CdSSe (Se content 50%)/Hg0.125Zn0.125Cd0.75S, pseudomorphic on InP(110) was studied in HSE06 + SOC, where its ΔEc (Hg0.125Zn0.125Cd0.75S relative to CdS0.5Se0.5) equals -0.114 eV, its ΔEv (CdS0.5Se0.5 relative to Hg0.125Zn0.125Cd0.75S) equals 0.272 eV, its calculated band gap of CdS0.5Se0.5 equals 1.67 eV and its calculated band gap of Hg0.125Zn0.125Cd0.75S equals 1.83 eV.